Calculated properties

r²SCAN+SOC gives V1 W3 Zr2 (P4/mmm) a N(E) within ~0.2 eV of EF of 1.298 states/eV per atom.